DFT results

4H-SiC, complex formed by a Mg atom occupying a Si lattice site and a H interstitial defect (Mg_Si–H_i), 4H polytype, charge 0, C1 but nearly Cs symmetry by HSE06 at r2SCAN's lattice => bond length r(H–C) at the defect centre (96-site cell, one-point Brillouin-zone sampling) 1.086 angstrom
C (Fd-3m), B on C's site next to interstitial H, charge 0, C1 but nearly Cs symmetry by DFT-r2SCAN => H–C bond length at the defect 1.126 angstrom, B–H bond length at the defect 1.194 angstrom, total spin moment m_spin 0 μB